{"compound": "ordered AlAs0.75Sb0.25", "space_group": "Pm", "method": "GFN1-xTB (tight binding)", "atomic volume [Å^3/atom]": 22.5}
{"compound": "tetragonal WSi2", "space_group": "I4/mmm", "system": "(001) surface, 7.8 Å film", "method": "revPBE", "remark": "doubtful: it includes the strain energy of another functional's geometry", "specific surface energy [J m⁻²]": 2.35}
{"compound": "Ba2GeSi", "space_group": "Amm2", "method": "GGA-PBE", "density of states within about 0.4 eV of the Fermi energy [states/eV per atom]": 0.387}
{"compound": "TaMoSe4", "space_group": "Cm", "method": "PET-OMat-S (machine-learned potential)", "remark": "doubtful: it includes the strain energy of another functional's geometry", "heat of formation [eV per atom]": -0.73}
{"compound": "Cs2LiSbIBr5", "space_group": "Cm", "method": "GGA-PBE", "mh* (harmonic average over directions) [m_e]": 1.696}
{"compound": "ordered In0.5Ga0.5S0.75Se0.25", "space_group": "P3m1", "system": "neutral selenium on the gallium site (site 2 of 2), 32-atom supercell, referenced to the pure elements", "method": "PBE+D3(BJ)", "ΔEf [eV]": 2.52}
{"compound": "ScNi2Si2", "space_group": "I4/mmm", "system": "neutral Ni vacancy, 25-atom cell", "method": "GGA-PBE", "mean outward NN displacement Δr around the defect [angstrom]": -0.209, "maximum host-atom displacement Δr_max [angstrom]": 0.210}
{"compound": "SrMgF4", "space_group": "Cmc21", "system": "(010) facet, slab thickness = 22.1 Å", "method": "PBE+D3(BJ)", "ionization energy [eV]": 7.93}
{"compound": "LiSbO2", "space_group": "P4mm", "method": "rev-vdW-DF2", "atomic volume [Å^3/atom]": 14.6}
{"compound": "GeCrTe3", "space_group": "R-3", "method": "DFT-LDA", "remark": "doubtful", "mh* (harmonic average over directions) [m_e]": 0.338}
{"compound": "γ-TiCu", "method": "SCAN", "density of states within about 0.2 eV of the Fermi energy [states/eV per atom]": 0.584, "average Fermi velocity [10⁵ m/s]": 3.860}
{"compound": "VSi2", "system": "(0001) surface slab, ~8 Å thick", "method": "GGA-PBEsol", "a [angstrom]": 4.521, "lattice parameter b [angstrom]": 7.831, "mean nearest-neighbor separation [angstrom]": 2.466, "height difference Δz between the highest and lowest atoms [angstrom]": 6.430}
{"compound": "TaMoTe4", "space_group": "P-6m2", "system": "neutral O interstitial, 24-atom cell", "method": "GGA-PBE", "remark": "doubtful: the average over energy may be far from the value at the Fermi level itself, and can even change the other way", "density of states within about 0.4 eV of the Fermi energy [states/eV per atom]": 0.413}
{"compound": "In2BiTe3", "space_group": "P-3m1", "method": "GGA-PBEsol", "atomic volume [Å^3/atom]": 30.7}
{"compound": "Rb2SnBr2Cl4", "space_group": "I4/mmm", "method": "r²SCAN", "remark": "doubtful: it includes the strain energy of another functional's geometry", "heat of formation [eV per atom]": -1.68}
{"compound": "rhombohedral In2O3", "system": "(0001) facet, slab thickness = 9.7 Å", "method": "HSE", "computed band gap Eg [eV]": 2.85, "measured": "bulk In2O3 (corundum type, R-3c): band gap 3.0 eV (approximate)"}